DFT results

r2SCAN+rVV10 gives tetragonal (P42/nmc) ZrO2 with Gd on 6.25% of the cation sites and Ta on 6.25% of the cation sites (stress-free, one quasi-random Zr28Gd2Ta2O64 cell) a CN_eff(Gd) of 7.8, a mean bond length of gadolinium atoms of 2.337 Å, a CN_eff(Zr) of 6.6, a mean bond length of zirconium atoms of 2.153 Å, a CN_eff(Ta) of 4.8 and a mean bond length of tantalum atoms of 1.957 Å. r2SCAN+rVV10 predicts that polar orthorhombic (Pca21) HfO2 with Gd on 6.25% of the cation sites and compensating vacancies on 1.56% of the O sites ((001) film at 0% biaxial strain, one quasi-random Hf30Gd2O63 cell) has a CN_eff(Gd) of 6.4, a mean bond length of gadolinium atoms of 2.290 Å, a CN_eff(Hf) of 6.7, a mean bond length of hafnium atoms of 2.129 Å, a CN_eff(O) of 3.4 and a mean bond length of oxygen atoms of 2.134 Å. r2SCAN+rVV10 gives tetragonal ZrO2:Gd,Nb (P42/nmc, 3.12% Gd and 3.12% Nb relative to all cations) (fully relaxed Zr30GdNbO64 supercell, one special quasi-random structure) a CN_eff(Gd) of 7.7, a mean bond length of gadolinium atoms of 2.326 Å, a CN_eff(Zr) of 6.6, a mean bond length of zirconium atoms of 2.154 Å, a CN_eff(Nb) of 4.2 and a mean bond length of niobium atoms of 1.918 Å. r2SCAN+rVV10 gives Gd-doped monoclinic ZrO2 (P21/c) with Gd on 18.8% of cation sites and charge-compensating vacancies on 4.69% of O sites (fully relaxed Zr26Gd6O61 supercell, one special quasi-random structure) a CN_eff(Gd) of 6.6, a mean bond length of gadolinium atoms of 2.314 Å, a CN_eff(Zr) of 6.4, a mean bond length of zirconium atoms of 2.133 Å, a CN_eff(O) of 3.3 and a mean bond length of oxygen atoms of 2.155 Å. r2SCAN+rVV10 gives polar orthorhombic (Pca21) Hf0.5Zr0.5O2 with Gd on 6.25% of the cation sites and F on 3.12% of the anion sites (stress-free, one quasi-random Hf15Zr15Gd2O62F2 cell) a CN_eff(Gd) of 6.9, a mean bond length of gadolinium atoms of 2.283 Å, a CN_eff(Hf) of 6.8, a mean bond length of hafnium atoms of 2.134 Å, a CN_eff(Zr) of 6.7 and a mean bond length of zirconium atoms of 2.146 Å. r2SCAN+rVV10 gives orthorhombic Pca2_1 HfO2 with Gd and Ce on 12.5% and 6.25% of the cation sites and compensating V_O on 3.12% of the O sites (fully relaxed Hf26Gd4Ce2O62 supercell, one special quasi-random structure) (remark: the polar phase is strongly distorted) a CN_eff(Gd) of 6.8, a mean bond length of gadolinium atoms of 2.324 Å, a CN_eff(Hf) of 6.6, a mean bond length of hafnium atoms of 2.129 Å, a CN_eff(Ce) of 7.6 and a mean bond length of cerium atoms of 2.318 Å. r2SCAN+rVV10 predicts that tetragonal (P42/nmc) Hf0.5Zr0.5O2 with Gd on 6.25% of the cation sites and compensating vacancies on 1.56% of the O sites (clamped to the polar phase's (001) plane at -3% biaxial strain, in its own lowest orientation, one quasi-random Hf15Zr15Gd2O63 cell) has a CN_eff(Gd) of 7.8, a mean bond length of gadolinium atoms of 2.329 Å, a CN_eff(Hf) of 6.4, a mean bond length of hafnium atoms of 2.110 Å, a CN_eff(Zr) of 6.9 and a mean bond length of zirconium atoms of 2.147 Å. r2SCAN+rVV10 predicts that polar orthorhombic (Pca21) Hf0.5Zr0.5O2 with Gd on 12.5% of the cation sites and Ta on 12.5% of the cation sites (fully relaxed Hf12Zr12Gd4Ta4O64 supercell, one special quasi-random structure) has a CN_eff(Gd) of 6.7, a mean bond length of gadolinium atoms of 2.286 Å, a CN_eff(Hf) of 6.7, a mean bond length of hafnium atoms of 2.135 Å, a CN_eff(Zr) of 6.7 and a mean bond length of zirconium atoms of 2.147 Å.